DFT results

| formula | space group | system | functional | electron affinity [eV] |
|---|---|---|---|---|
| B$_{2}$S$_{2}$O$_{9}$ | C2, No. 5 | 2D sheet, 3 ML | r2SCAN+D3(BJ) | 2.08 |